DFT results

| Compound | Symmetry | Case | Functional | Result |
|---|---|---|---|---|
| InSeO3H | P-1 | - | r2SCAN | median optical transition energy 7.637 eV |
| Li2SrGeSe4 | I-42m | under 2 GPa pressure | GAM | median optical transition energy 5.530 eV |
| Zr2SOH2Br2 | Pm | +3.6% shear deformation between [100] and [010] | rev-vdW-DF2 | median optical transition energy 5.374 eV; energy relative to the unstrained structure 4.711 meV per atom; shear component of the stress tensor 2.450 GPa |
| CS2 | Cmce | (001) plane strained biaxially by -2.4%, remaining dimensions unchanged | HLE16 | median optical transition energy 4.304 eV |
| Mg2HgZnS4 | Cm | - | WC | median optical transition energy 5.725 eV |
| Na2AlH5 | P4/mmm | - | HSE06+BSE | median optical transition energy 5.476 eV |
| reidite (ZrSiO4) | I41/a | at 12 GPa | r2SCAN | median optical transition energy 10.36 eV |
| BaAlCuS3 | Cmcm | - | PBEsol | median optical transition energy 5.374 eV |
| InAl3Te4 | P63mc | - | rev-vdW-DF2 | median optical transition energy 3.862 eV; hole eff. mass (directional harmonic avg.) 0.277 mₑ |
| Cu2GeSSe2 | Cmc21 | - | r2SCAN | median optical transition energy 2.831 eV |
| YGeTaO6 | P312 | -2% equibiaxial strain in (0001) | PBEsol | median optical transition energy 8.672 eV; energy relative to the unstrained structure 11.07 meV per atom; mean in-plane stress σ∥ (positive = tensile) -7.122 GPa |
| AgH2OCl | Pmma | +2% equibiaxial strain in (001) | PBEsol | median optical transition energy 8.118 eV; energy relative to the unstrained structure 0.840 meV per atom; mean in-plane stress σ∥ (positive = tensile) 0.613 GPa |